Formula	Method	Remark	Adsorption energy E_ads (negative = bound) [eV]	Reaction energy to form it from the gases CH4, H2O and H2 [eV]
CH3OH adsorbate on the Al/Ir-terminated IrAl(110) facet	r2SCAN+rVV10//rev-vdW-DF2	the same calculation in rev-vdW-DF2 missed its lab check	-0.87	0.41